When technetium at a substitutional site in cubic diamond (C) (charge +1, spin 1, about Td symmetry, nucleus: Tc with 12 C at 1.84 to 2.58 Å, part of the defect and with the most spin) is calculated with DD-PBE0 on HSE06 geometries (remark: transition-metal guests' couplings missed their lab check; the orbital term is left out, and may be large), the isotropic ⁹⁹Tc hyperfine coupling a is -189 MHz and the axial ⁹⁹Tc hyperfine coupling b (A∥ = a + 2b) is 0.00 MHz.

When Tc on In's site in bixbyite In2O3 (Ia-3) (charge +1, spin 3/2, on the In site with 6 O at a mean 2.18 Å, about S6 symmetry, nucleus: Tc with 6 O at 2.04 Å, part of the defect and with the most spin) is calculated with PBEsol on HSE06 geometries (remark: transition-metal guests' couplings missed their lab check; the orbital term is left out, and may be large), the isotropic ⁹⁹Tc hyperfine coupling a is -181 MHz and the axial ⁹⁹Tc hyperfine coupling b (A∥ = a + 2b) is 6.60 MHz.